Simulation summary

PBEsol gives CuAgB2S2Se2 (C2) (+0.8% biaxial strain in the (010) plane) an energy relative to the unstrained cell of 0.744 meV/atom and a mean in-plane stress, positive in tension of 0.916 GPa.
r2SCAN predicts that SnMoS4 (Cm, monoclinic) (lattice parameters set to SnMoSe4 values) has a density of states within about 0.2 eV of the Fermi level of 0.296 states/eV per atom.
TM predicts that Mn3HgTe4 (Pm) (remark: not the ground state; doubtful: it includes the strain energy of another functional's geometry) has a formation energy of -0.02 eV/atom.
HSE06 predicts that Hf3N4 (C2/m, monoclinic) has a calculated smallest direct gap of 1.939 eV. In the lab, Hf3N4 (cubic (c-Hf3N4), I-43d) shows a band gap of 1.8 eV.